Computed values

According to r2SCAN, for its lowest face, MgZr4N5 (I4/m) has a surface energy of 1.55 J/m² and a work function of 2.06 eV.
At the r2SCAN+U level, Cr10O15Sr (#64) shows a formation energy of -2.3 eV/atom.
According to r²SCAN, BiPbPd2 (#36) (element: Pd) has a mean screening shift of Pd 3d5/2 of 0.72 eV.
According to r²SCAN, As in dilute solid solution in C4HfNb3 (#221) has a heat of solution of As on C's site of 2.22 eV, a heat of solution of As on C's site at saturation of 2.66 eV and a change of volume by one atom of As on C's site of 14.3 Å³.
According to r²SCAN, the (010) MgRuSn2 surface (#63) (remark: on (010), C next to Mg, O to Mg and Sn) has a barrier to splitting adsorbed CO2 in r2SCAN of 1.30 eV, a barrier to splitting gaseous CO2 in r2SCAN of 0.219 eV, an energy of CO2's fragments side by side in r2SCAN of -0.55 eV and a transition-state energy for splitting CO2 in r2SCAN of 0.22 eV.
At the HSE06 level, AgCdGaSe3 (I-42d) shows a magnetic moment of 0.0 μB/atom.
According to r2SCAN+rVV10, Ga4Se3 (#58) has a density of 5.41 g/cm³, an energy above competing phases of 99 meV/atom and a cohesive energy of 3.37 eV/atom.
At the r²SCAN level, Nb6RuPd (Pm-3) shows a volume of 17 Å³/atom.